First-principles data

## hexagonal MgHfB4 (P6/mmm)
r2SCAN results
interband ε2 (3 eV): 8.1
interband ε2 (5 eV): 7.2